Simulation summary

When Sr2LaAgF8 (I4/mmm, #139) is calculated with RS-DDH, the computed band gap is 7.92 eV.